First-principles data

HSE06 hybrid DFT run on 4H-silicon carbide, Sc_Si-Ga_Si, 4H polytype, charge -1, spin 1/2, on the hexagonal site of Si and the quasi-cubic site of Si, about Cs symmetry, nucleus: Si with 4 C at 1.87 to 1.89 Å, 4.51 Å from the atom with the most spin, mean of 2 alike (remark: the isotropic part lacks core polarization) finished: smallest-magnitude principal value of the ²⁹Si hyperfine tensor = -2.14 MHz, ²⁹Si principal hyperfine coupling constant (intermediate in magnitude) = -2.44 MHz, largest-magnitude principal component of A(²⁹Si) = -8.21 MHz